gas-phase reaction PH2F → PH2 + F / ωB97M-V//PBE0-D3(BJ) / BDE_298 467.7 kJ/mol / Gibbs free energy of reaction at 298 K and 1 bar 430 kJ/mol / Gibbs free energy of reaction at 500 K and 1 bar 403 kJ/mol / Gibbs free energy of reaction at 700 K and 1 bar 376 kJ/mol
gas-phase reaction AsH2(hmds) → AsH2 + hmds, hmds: bis(trimethylsilyl)amido / PBE0-D3(BJ) (remark: not checked against measurements) / BDE_298 279.0 kJ/mol / ΔrS(298 K, 1 bar) 194 J/(mol K)
the gas-phase reaction SeH(nPr) → SeH + nPr / CCSD(T)//PBE0-D3(BJ) / BDE_298 264.2 kJ/mol
gas-phase reaction InEt2(hmds) → InEt2 + hmds, hmds: bis(trimethylsilyl)amido / ωB97M-V//PBE0-D3(BJ) (remark: not checked against measurements) / BDE_298 359.7 kJ/mol / Gibbs free energy of reaction at 298 K and 1 bar 294 kJ/mol / Gibbs free energy of reaction at 500 K and 1 bar 247 kJ/mol / Gibbs free energy of reaction at 700 K and 1 bar 200 kJ/mol
gas-phase reaction AlH3(OMe2) → AlH3 + Me2O / CCSD(T)//PBE0-D3(BJ) / BDE_298 99.0 kJ/mol
gas-phase reaction GeH2Me2 → GeH2Me + Me / PBE0-D3(BJ) / BDE_298 322.7 kJ/mol / ΔrS(298 K, 1 bar) 164 J/(mol K)
gas-phase reaction P(SiMe3)3 → P(SiMe3)2 + SiMe3 / ωB97M(2)//PBE0-D3(BJ) / BDE_298 337.7 kJ/mol
gas-phase reaction HfEt(OMe)3 → Hf(OMe)3 + Et / CCSD(T)//PBE0-D3(BJ) (remark: not checked against measurements) / BDE_298 296.6 kJ/mol